First-principles data

formula; symmetry; system; theory; remark; formation energy [eV per atom]; expt.
Mg3CuCl8; P2/m; 2D sheet, number of layers: 1; PBE+D3(BJ); -; -1.57; -
LiFeF4; Cmmm; -; DFT (PBE); not the ground state; -2.42; -
TiInO3; R3c; -; PBE+rVV10L; doubtful: it includes the strain energy of another functional's geometry; -2.23; -
TiSnSe4; C2/m; -; DFT-LDA; -; -0.68; -
K3RbSeS4; R3m; -; DFT (PBE); -; -0.68; -
TiNiGe2; Pmn21; -; DFT-LDA; doubtful: it includes the strain energy of another functional's geometry; -0.41; -
Ag8S3O; F-43m; -; DFT (PBEsol); -; 0.04; -
ZrTaNb4N6; Cm; -; DFT (PBEsol); -; -1.39; -
InAl2P3; Imm2; -; DFT (PBE); -; -0.49; -
TiVGeSi3; C2; -; MACE-MPA-0 (machine-learned potential); -; -0.42; -
rock-salt ScN; Fm-3m; -; DFT (r2SCAN); doubtful: it includes the strain energy of another functional's geometry; -2.22; formation enthalpy -68 kcal/mol (298 K)
half-Heusler NiZnSb; -; -; MACE-MPA-0 (machine-learned potential); -; -0.23; -
In3Se2S; Cm; -; PET-OMat-S (machine-learned potential); doubtful: it includes the strain energy of another functional's geometry; -0.51; -
Li4Ta3NbO12; R3; -; DFT (PBE); doubtful: it includes the strain energy of another functional's geometry; -2.67; -
TaSi; P6_3/mmc; -; DFT (PBEsol); doubtful: it includes the strain energy of another functional's geometry; 0.29; -
SnSiO4; Pmn2_1; -; rev-vdW-DF2; doubtful: it includes the strain energy of another functional's geometry; -2.23; -